Computed values

Calculations on a Zn atom (bonded to 3 O; to 4 O without the defect; 2.46 Å from the defect) at an O vacancy (charge +2; the missing O was bonded to 1 In and 3 Zn; nearest metals In at 2.0 Å, Zn at 2.4 Å, Zn at 2.4 Å, Zn at 2.5 Å and Zn at 3.1 Å) in amorphous In-Ga-Zn oxide (In:Ga:Zn = 1:1:4) with DFT-r2SCAN (remark: not checked against measurements; a learned potential made the glass; without the cell's charged background, about 0.2 eV higher per unit of positive charge; with the core hole its sign may differ) yield an initial-state Zn 1s core-level binding energy shift relative to the Zn average in the defect-free film of 0.62 eV and an initial-state Zn 1s core-level shift (CLS) from the same atom's binding energy in the pristine structure of 1.04 eV. With DFT-r2SCAN, we obtain for a Zn atom (bonded to 4 O; 2.98 Å from the defect) at an O vacancy holding one H (charge +1; as H on metal; the missing O was bonded to 2 In and 1 Zn; nearest metals In at 1.9 Å, In at 2.2 Å, Zn at 3.0 Å, Ga at 3.2 Å and In at 3.7 Å) in a-InGaZnO (In:Ga:Zn = 3:1:1) (remark: not checked against measurements; a learned potential made the glass; includes a lasting rearrangement of the glass; without the cell's charged background, about 0.2 eV higher per unit of positive charge; with the core hole its sign may differ) an initial-state Zn 1s core-level binding energy shift relative to the Zn average in the defect-free film of 0.38 eV and an initial-state Zn 1s core-level shift (CLS) from the same atom's binding energy in the pristine structure of 0.35 eV. With DFT-r2SCAN, we obtain for a Zn atom (bonded to 4 O; 3.03 Å from the defect) at an O vacancy holding one H (charge +1; as H on metal; the missing O was bonded to 2 In and 2 Zn; nearest metals Zn at 1.8 Å, Zn at 2.3 Å, In at 2.5 Å, In at 2.6 Å and Zn at 2.8 Å) in amorphous In-Zn-O with In:Zn = 1:3 (remark: not checked against measurements; a learned potential made the glass; without the cell's charged background, about 0.2 eV higher per unit of positive charge; with the core hole its sign may differ) an initial-state Zn 1s core-level binding energy shift relative to the Zn average in the defect-free film of -0.23 eV and an initial-state Zn 1s core-level shift (CLS) from the same atom's binding energy in the pristine structure of -0.03 eV. Calculations on a Zn atom (neighbours O at 1.92 and 1.93 Å; H at 1.64 and 1.65 Å; nearest metal In at 2.85 Å; 1.54 Å from the defect) at an O vacancy holding two H (charge 0; as two H on metals; the missing O was bonded to 1 In, 1 Ga and 1 Zn; nearest metals Zn at 1.5 Å, Ga at 2.0 Å, In at 2.2 Å, Ga at 2.8 Å and Zn at 3.7 Å) in a-InGaZnO (In:Ga:Zn = 2:1:1) with DFT-r2SCAN (remark: not checked against measurements; a learned potential made the glass; with the core hole its sign may differ) yield an initial-state Zn 1s core-level binding energy shift relative to the Zn average in the defect-free film of 0.97 eV and an initial-state Zn 1s core-level shift (CLS) from the same atom's binding energy in the pristine structure of 0.92 eV. With DFT-r2SCAN, we obtain for a Zn atom (bonded to 4 O; 3.90 Å from the defect) at an O vacancy holding two H (charge 0; as two H on metals; the missing O was bonded to 2 In and 2 Zn; nearest metals Zn at 2.1 Å, In at 2.2 Å, Zn at 2.6 Å, In at 3.2 Å and Ga at 3.4 Å) in low-density non-crystalline InGaZnO$_{4}$ (mass density 5.24 g/cm³) (remark: not checked against measurements; a learned potential made the glass; includes a lasting rearrangement of the glass; with the core hole its sign may differ) an initial-state Zn 1s core-level binding energy shift relative to the Zn average in the defect-free film of 0.18 eV and an initial-state Zn 1s core-level shift (CLS) from the same atom's binding energy in the pristine structure of 0.03 eV. Calculations on a Zn atom (bonded to 4 O; 3.95 Å from the defect) at interstitial H (charge -1; as H on metal; nearest metals In at 1.8 Å, Zn at 1.9 Å, In at 2.3 Å, Ga at 2.5 Å and Zn at 3.4 Å) in amorphous In-Ga-Zn oxide (In:Ga:Zn = 5:1:3) with DFT-r2SCAN (remark: not checked against measurements; a learned potential made the glass; usually not the lowest form at this charge; without the cell's charged background, about 0.2 eV higher per unit of positive charge; with the core hole its sign may differ) yield an initial-state Zn 1s core-level binding energy shift relative to the Zn average in the defect-free film of 0.10 eV and an initial-state Zn 1s core-level shift (CLS) from the same atom's binding energy in the pristine structure of -0.09 eV. With DFT-r2SCAN, we obtain for a Zn atom (bonded to 4 O; 2.89 Å from the defect) at interstitial H (charge -1; as a hydroxyl; nearest metals Ga at 2.4 Å, In at 2.6 Å, Zn at 2.9 Å, Ga at 3.1 Å and Ga at 3.3 Å) in a-InGaZnO (In:Ga:Zn = 1:1:2) (remark: not checked against measurements; a learned potential made the glass; metals trap two of the electrons, and in HSE06 such forms are almost never as stable as charge +1; includes a lasting rearrangement of the glass; without the cell's charged background, about 0.2 eV higher per unit of positive charge; with the core hole its sign may differ) an initial-state Zn 1s core-level binding energy shift relative to the Zn average in the defect-free film of 0.00 eV and an initial-state Zn 1s core-level shift (CLS) from the same atom's binding energy in the pristine structure of -0.20 eV. With DFT-r2SCAN, we obtain for a Zn atom (bonded to 4 O; 3.35 Å from the defect) at an O vacancy (charge +2; the missing O was bonded to 1 Ga and 3 Zn; nearest metals Zn at 2.1 Å, Zn at 2.4 Å, Ga at 2.5 Å, Ga at 2.9 Å and Zn at 3.2 Å) in amorphous In-Ga-Zn oxide (In:Ga:Zn = 1:3:6) (remark: not checked against measurements; a learned potential made the glass; the structure isn't a minimum in HSE06; includes a lasting rearrangement of the glass; without the cell's charged background, about 0.2 eV higher per unit of positive charge; with the core hole its sign may differ) an initial-state Zn 1s core-level binding energy shift relative to the Zn average in the defect-free film of 0.14 eV and an initial-state Zn 1s core-level shift (CLS) from the same atom's binding energy in the pristine structure of -0.23 eV. With DFT-r2SCAN, we obtain for a Zn atom (bonded to 3 O; 2.13 Å from the defect) at an O vacancy (charge +2; the missing O was bonded to 1 Ga and 2 Zn; nearest metals Zn at 2.1 Å, Ga at 2.5 Å, Zn at 2.5 Å, Ga at 2.6 Å and Ga at 3.7 Å) in amorphous Ga-Zn oxide (Ga:Zn = 1:2) (remark: not checked against measurements; a learned potential made the glass; without the cell's charged background, about 0.2 eV higher per unit of positive charge; with the core hole its sign may differ) an initial-state Zn 1s core-level binding energy shift relative to the Zn average in the defect-free film of 0.29 eV and an initial-state Zn 1s core-level shift (CLS) from the same atom's binding energy in the pristine structure of 0.42 eV. With DFT-r2SCAN, we obtain for a Zn atom (neighbours O at 1.91, 1.94, 2.06 and 2.10 Å; nearest metal Zn at 2.77 Å; 3.77 Å from the defect) at interstitial H (charge +1; as a hydroxyl; nearest metals Ga at 2.5 Å, Ga at 2.5 Å, In at 2.6 Å, Ga at 2.9 Å and Ga at 3.3 Å) in a-InGaZnO (In:Ga:Zn = 1:2:1) (remark: not checked against measurements; a learned potential made the glass; without the cell's charged background, about 0.2 eV higher per unit of positive charge; with the core hole its sign may differ) an initial-state Zn 1s core-level binding energy shift relative to the Zn average in the defect-free film of 0.50 eV and an initial-state Zn 1s core-level shift (CLS) from the same atom's binding energy in the pristine structure of 0.36 eV. Calculations on a Zn atom (bonded to 4 O; 3.60 Å from the defect) (the lower in shift of 2 such) at an O vacancy holding one H (charge -1; as H on metal; the missing O was bonded to 1 In and 3 Zn; nearest metals In at 1.9 Å, Zn at 1.9 Å, Zn at 2.3 Å, Zn at 2.4 Å and Zn at 3.6 Å) in amorphous In-Zn-O with In:Zn = 1:2 with DFT-r2SCAN (remark: not checked against measurements; a learned potential made the glass; it may ionize in a larger cell; metals trap two of the electrons, and in HSE06 such forms are almost never as stable as charge +1; without the cell's charged background, about 0.2 eV higher per unit of positive charge; with the core hole its sign may differ) yield an initial-state Zn 1s core-level binding energy shift relative to the Zn average in the defect-free film of -0.13 eV and an initial-state Zn 1s core-level shift (CLS) from the same atom's binding energy in the pristine structure of 0.02 eV. Calculations on a Zn atom (bonded to 3 O and 1 H; to 4 O without the defect; 1.91 Å from the defect) at an O vacancy holding one H (charge +1; as H on metal; the missing O was bonded to 1 In, 1 Ga and 2 Zn; nearest metals Ga at 1.7 Å, Zn at 2.1 Å, Zn at 2.3 Å, In at 2.8 Å and Ga at 3.5 Å) in amorphous In-Ga-Zn oxide (In:Ga:Zn = 1:3:2) with DFT-r2SCAN (remark: not checked against measurements; a learned potential made the glass; without the cell's charged background, about 0.2 eV higher per unit of positive charge; with the core hole its sign may differ) yield an initial-state Zn 1s core-level binding energy shift relative to the Zn average in the defect-free film of 0.88 eV and an initial-state Zn 1s core-level shift (CLS) from the same atom's binding energy in the pristine structure of 1.11 eV.